Formula	Space group	Method	Result
NbMoS₃	P2₁/m	HSE06	calculated bandgap energy 0.00 eV
TaV₂Mo₂	R3̄m	r2SCAN	cell volume per atom 15.1 Å^3/atom